Simulation summary

formula & symmetry & case & functional & remark & isotropic ²⁹Si hyperfine coupling a [MHz] & axial ²⁹Si hyperfine coupling b (A∥ = a + 2b) [MHz] \\
\hline
alpha-quartz SiO$_2$ & P3$_2$21 & Sn–O complex (Sn$_{Si}$–O$_{i}$), charge +1, spin 1/2, about C1 symmetry, nucleus: Si with 4 O at 1.60 to 1.62 Å, 3.5 Å from the atom with the most spin & r²SCAN on HSE06 geometries & the isotropic part lacks core polarization & 0.95 & -0.30 \\
zinc-blende SiGe & - & P–vacancy complex (P$_{Ge}$–V$_{Si}$), an ordered alloy, charge -2, spin 1/2, about Cs symmetry, nucleus: Si with 4 Ge at 2.41 to 2.47 Å, 2.47 Å from the atom with the most spin, mean of 2 alike & r²SCAN on HSE06 geometries & the isotropic part lacks core polarization & -61.7 & -7.21 \\
diamond cubic Si & Fd$\bar{3}$m & Al–vacancy complex (Al$_{Si}$–V$_{Si}$), charge 0, spin 1/2, about C2h symmetry, nucleus: Si with 3 Si at 2.35 to 2.40 Å and 1 Al at 2.78 Å, 3.69 Å from the atom with the most spin, mean of 4 alike & r²SCAN on HSE06 geometries & sensitive to the k-mesh; rough, as it's sensitive to the k-mesh; the isotropic part lacks core polarization & -48.1 & -6.28 \\
4H-SiC & - & vacancy–vacancy complex (V$_{C}$–V$_{Si}$), 4H polytype, charge -3, spin 1/2, on the hexagonal site of C and the quasi-cubic site of Si, about Cs symmetry, nucleus: Si with 3 C at 1.87 to 1.90 Å, with the most spin & DD-PBE0 on HSE06 geometries & the isotropic part lacks core polarization & -394 & -47.6 \\
beta-Si$_3$N$_4$ & - & substitutional P impurity at the N site (P$_{N}$), charge -1, spin 1/2, on the N site with 3 Si at a mean 1.74 Å, about C1 symmetry, nucleus: Si with 4 N at 1.72 to 1.80 Å and 1 Si at 2.45 Å, 2.45 Å from the atom with the most spin & DD-PBE0 on HSE06 geometries & this charge is never the stable one; the isotropic part lacks core polarization & -35.6 & -17.4 \\
sinoite (Si$_2$N$_2$O) & - & substitutional Fe impurity at the Si site (Fe$_{Si}$), charge +1, spin 3/2, about C1 symmetry, nucleus: Si with 1 O at 1.61 Å and 3 N at 1.71 to 1.75 Å, 3.04 Å from the atom with the most spin & HSE06 hybrid DFT & the ground state is unsure; the isotropic part lacks core polarization & -7.95 & -0.91 \\
InGaZnO4 & P2/m & Li on Zn's site next to Si on Ga's site, Ga and Zn ordered in rows, charge +1, spin 1/2, about C1 symmetry, nucleus: Si with 4 O at 1.64 to 1.68 Å, part of the defect, 5.08 Å from the atom with the most spin & PBEsol on HSE06 geometries & the isotropic part lacks core polarization & 0.12 & -0.08 \\